{"formula": "α-cristobalite SiO₂(101) with a single-silanol density of 4.9 nm⁻²", "case": "band of the symmetric Si-O stretch of O bonded to C and Si (mixed with the motion of the slab's own bonds; the lower in wavenumber of 2 such; one mode per cell) at the reacting site after the step O-H* + SiPh(OMe)3 → O-SiPh(OMe)2* + MeOH, 1.6 nm² cell", "xc": "r2SCAN+rVV10", "remark": "the product may have lower forms", "avg. bond length (stretching bonds) [Å]": 1.639, "Cartesian interatomic force constant along the bond [eV/Å²]": 23.8}